{"formula": "clean TiN(100) surface", "case": "reaction HfCl4 → HfCl3* + Cl* at a full inhibitor layer of pyridine (bound by pyridine → C5H4N* + ½ H2; 4.5 per nm²), less one molecule per cell,, supercell area 1.78 nm², p_gas = 10 Pa", "xc": "transition-state theory on optB88-vdW//r2SCAN+rVV10", "remark": "not checked against measurements; an unconfirmed saddle; other bonds change too; with estimated vibrations", "Arrhenius activation energy at 250 °C, relative to the adsorbed state [eV]": 0.85, "log10 of the first-order rate constant for reaction of the adsorbed species, in s⁻¹, at 250 °C": 4.9, "common logarithm of the rate coefficient for the reverse process (per second) at 250 °C": 6.6, "lg(rf / s⁻¹) per site, reverse reaction excluded, T = 250 °C": -0.2}
{"formula": "Cu2O(100) with 5.6×10¹⁴ cm⁻² bridging OH (copper native oxide model)", "case": "MoCl5 adsorbed on a full inhibitor layer of aniline (bound by aniline + OH* → C6H6N* + H2O; 4.2 per nm²), less one molecule per cell,, 1.43 nm² supercell", "xc": "rev-vdW-DF2//r2SCAN+rVV10", "remark": "not checked against measurements; the adsorbed precursor is ionized, so this holds only at about one per cell", "molecular adsorption energy (negative if bound) [eV]": -1.41}
{"formula": "gas-phase dissociation SiMe2Ph⁺ → SiMePh + CH3⁺", "xc": "ωB97M-V//ωB97X-D3(BJ)", "remark": "not checked against measurements", "0 K dissociation energy [eV]": 6.52}
{"formula": "O interstitial in amorphous In-Ga-Zn-O (In:Ga:Zn = 5:1:3)", "case": "site with a peroxide configuration at q = 0, O–Zn = 2.03 Å and O–In = 2.18, 2.65 Å on one O, O–In = 2.10, 2.16 Å on the other", "xc": "DD-PBE0", "remark": "a learned potential made the glass; not checked against measurements, and a related check on crystals missed; one site in one model", "(0/2−) charge transition level below the CBM [eV]": 0.98, "(0/2−) charge transition level above the VBM [eV]": 2.02}
{"formula": "AlN(0001) with 75% OH and 25% H2O on the top-layer Al sites", "case": "surface O atom (bonded to H and Al, and to Hf of the adsorbate; donating an H bond to O; level with the adsorbate-free surface's top heavy atom; one of 3 alike) beside reacted HfCl4 (split into Cl3Hf (on O) and Cl (with no bond to the surface)), surface coverage 1.00 nm⁻²", "xc": "PBEsol ΔSCF on r2SCAN+rVV10 geometries", "remark": "its lab check passed, but had no case like this; the slab has an unscreened polarization field; the surface is metastable, as it has a lower form; the slab's own field lowers the top's lines by roughly 0.55 eV against the substrate's; other products may be lower", "O 1s BE (vs. E_vac of the adsorbate-free surface, one-point calibration to experiment) [eV]": 536.63}
{"formula": "tetragonal W5Si3", "sg": "I4/mcm", "case": "randomly distributed Si vacancies, 6.2 defects per 100 lattice sites, i.e. 17% of the Si sublattice", "xc": "PBEsol", "density [g/cm³]": 14.9, "volumetric strain with respect to the ideal crystal with an equal number of sites (error bar of at least 0.5 percentage points) [%]": -2.6}
{"formula": "gas-phase oxidative addition Ru(tmm)(CO)2 + CH3CH2I → Ru(C2H5)(tmm)I(CO)2", "case": "tmm: trimethylenemethane", "xc": "PBE0-D3(BJ)//ωB97X-D3(BJ)", "remark": "the same calculation in ωB97M-V missed its lab check on activation energies; backside and radical paths weren't searched", "enthalpic barrier at 298 K from infinitely separated reactants along the singlet reaction path [kJ mol⁻¹]": 50.8}
{"formula": "pristine Cu(111)", "case": "reaction C4H10O3P* + H2O → BuPO3H2 + OH* at a full inhibitor layer of butylphosphonic acid (bound by BuPO3H2 → PC4H10O3* + ½ H2; 5.4 per nm²), 1.48 nm² supercell", "xc": "RPBE//r2SCAN+rVV10", "remark": "r2SCAN+rVV10 missed its lab check on layers' densities and losses; includes a rearrangement of the surface; other bonds change too", "ETS − EIS, with the adsorbed state as initial state (IS) [eV]": 0.56}